| crystal | system | method | shortest nonbonded Cl···C distance between adsorbate Cl and surface C [angstrom] | maximum adsorption-induced Ti–Cl bond length change [angstrom] |
|---|---|---|---|---|
| TiCl4 adsorbed on graphite(0001) | coverage 0.77 per nm², intact | r2SCAN+rVV10 | 3.42 | 0.009 |